Task: estimate the optB88-vdW//rev-vdW-DF2 result for RuCl2(CO)2 adsorbed on Ru(0001) precovered with 4.9 I per nm² (1.02 nm² cell) (remark: the same calculation in rev-vdW-DF2 missed its lab check on clean surfaces; it binds differently on the clean surface).
Answer: shift in adsorption energy vs. the clean surface (positive if weaker) 2.07 eV

Q: What does rev-vdW-DF2 give for MoO2Br adsorbed on Mo(110) precovered with 10.7 O per nm² (1.12 nm² cell) (remark: this method missed its lab check on clean surfaces; the layer rearranges into a higher form than its reference, and a lower one may exist; an adsorbed state may be short-lived; the layer has a lower arrangement that the search missed)?
A: The shift in adsorption energy vs. the clean surface (positive if weaker) is 1.66 eV.